DFT results

At the DFT-LDA level, Ti4Co (I4/m) (remark: doubtful: it includes the strain energy of another functional's geometry) shows a formation energy of -0.15 eV/atom.

At the GAM level, Cl substituting for S (site 2 of 5) in MgCd4S5 (Cm) (1 in 15) (remark: doubtful: the moment doesn't fit the electron count, so bands are partly filled on this k-mesh) shows a net spin moment of the cell of 0.540 μB and a largest spin moment on one atom of 0.023 μB.

According to GGA-PBEsol, ordered In0.5Al0.5S (C2) (remark: without LO-TO splitting) has a highest zone-center phonon of 502 cm-1.

According to r²SCAN, the point defect Zr_{V} in A15 V3Ni (on 1 of 24 sublattice sites) has a density of states within about 0.4 eV of the Fermi level of 1.215 states/eV per atom.

According to GGA-PBEsol, a (11-20)-oriented Mn2AuC surface (R-3m) (4.3 Å thick film) has a magnetic moment of 1.38 μB/atom.

At the GGA-PBEsol level, BeHg2Te3 (P3m1) shows an elastic constant C33 of 91.20 GPa, an elastic constant C44 of 15.89 GPa and a Poisson's ratio (Hill average) of 0.336.

At the mBEEF level, Sr2Ir2GaSi (P4mm) shows a density of states within about 0.4 eV of the Fermi level of 0.451 states/eV per atom.

At the r²SCAN+SOC level, a (100)-oriented Sc2Zn2Sn surface (P4/mbm) (6.8 Å thick film) shows a density of states within about 0.2 eV of the Fermi level of 0.663 states/eV per atom.

According to optB88-vdW, ordered PtS0.4Se0.6Te (P3m1) has a density of states within about 0.4 eV of the Fermi level of 0.345 states/eV per atom.

At the HSE level, the (001) surface of PbO (P212121) (13.0 Å film) shows a surface energy of 0.23 J/m2.

According to AM05, a (110)-oriented TiMnRhCo surface (F-43m) (4.2 Å thick film) has a surface energy of 2.38 J/m2.

According to HISS, Ca4Ru4B3C (I4mm) has a density of states within about 0.4 eV of the Fermi level of 0.286 states/eV per atom and an energy of mixing from CaRuB and CaRuC in the P4/nmm structure of -22.47 meV/atom.